When Ga substituting for Hg (site 1 of 2) in BeHg6Te7 in R3 (1 in 12) is calculated with DFT-HSE06 (remark: doubtful: it includes the strain energy of another functional's geometry), the ΔE_sub is 0.5 eV.
When Sr₂CuSi₂O₇ in P4̄2₁m, #113 is calculated with DFT-HSE06, the calculated E_LUMO − E_HOMO is 3.712 eV and the max. atomic spin moment ms is 0.786 μ_B.
When the (10-10) surface of Sc3Au2CuZn3 in P-62m (18.2 Å film) is calculated with DFT (LDA), the work function φ is 3.9 eV.
We ran DFT-PBEsol on a neutral vacancy on the oxygen sublattice (next to 3 Cr and 2 Fe) in iron chromium oxide FeCr₂O₄ in Cmcm, #63 (42-atom cell, from the pure elements) and found that its E_form is 3.7 eV.
When Lu substituting for Nb in Nb3Ir in Pm-3n (1 in 24) is calculated with HSEsol, the average DOS within approximately ±0.4 eV of the Fermi level is 0.450 states/eV per atom.
When Ba4AgAuO4F2 in C2/m is calculated with DFT-PBEsol (remark: doubtful), the harmonic average of the effective mass of holes over crystal directions is 5.635 m0.
When Sr₄Pd₃Au₅Sn₂Ge₆ in Fmm2, #42 is calculated with SG4 (remark: doubtful: it includes the strain energy of another functional's geometry), the mixing enthalpy with respect to P4̄m2 Sr₂Pd₄SnGe₃ and P4̄m2 Sr₂Au₄SnGe₃ is 2.400 meV atom⁻¹.
We ran MACE-MPA-0 (machine-learned potential) on Ti2TaC2N in P-3m1 and found that its ΔEf is -1.1 eV per atom.